Computed values

Compound	Symmetry	Functional	Result
Fe3Co2Ni	P4/mmm	DFT (PBEsol)	unit cell dimension a 2.848 angstrom; c lattice constant 8.218 angstrom; volumetric mass density 8.574 g/cm^3; ⟨d_NN⟩ 2.431 angstrom; minimum interatomic distance 2.426 angstrom
ordered Cd0.5Zn0.5Te	Cm	SevenNet-0+D3(BJ) (machine-learned potential)	polycrystalline shear modulus in the Voigt-Reuss-Hill approximation 11.12 GPa; Hill Young's modulus E_H 30.76 GPa; isotropic Poisson ratio (VRH) 0.383; polycrystalline longitudinal sound velocity 3.191 km s⁻¹; speed of sound (shear waves, polycrystal) 1.390 km s⁻¹; θ_D from elastic constants 148.4 K